First-principles data

Task: estimate the DFT (r2SCAN) result for orthorhombic PtNiGeSi in Pmn2$_{1}$, #31.
Answer: cell volume per atom 14.3 A^3/atom